When tantalum (Im-3m) (relaxed [100] tensile loading at a fixed hydrostatic pressure of −2 GPa, stress and strain measured from equilibrium at that pressure) is calculated with r²SCAN, the spacing of the Ta-Ta neighbours stretched most by the load at 20% strain in tension is 3.977 Å.